First-principles data

ScInAlN3 (P3m1) / DFT-PBEsol / formation energy from the elements: -1.01 eV/atom